crystal  symmetry  case  method  local magnetic moment on Au in the most stable configuration [μ_B]  relaxation volume in the lowest-energy state [Å³]  closest Au-Ta contact in the lowest-energy structure [angstrom]  closest Au-Al contact in the lowest-energy structure [angstrom]
Ta2AlC  P63/mmc, hexagonal  vacancy-mediated Au diffusion, Al-site substitutional–vacancy pair, vacancy also on the Al site  r²SCAN  0  2.5  2.87  2.98